Calculations on a free-standing (111) slab of nonpolar orthorhombic (Pbcn) Hf0.5Zr0.5O2 with 8 cation layers (indexed on a 4.9 × 5.7 × 5.2 Å cell, Hf and Zr in alternate planes, bare) with r²SCAN+rVV10 (remark: the same calculation in HSE06 missed its lab check; it may have no barrier to the lower form; only metastable; the k-mesh can miss a band edge) yield an ionization energy from the bulk VBM at the surface with the higher vacuum level of 7.87 eV and an IE from the bulk valence band edge (lower-E_vac face) of 7.62 eV.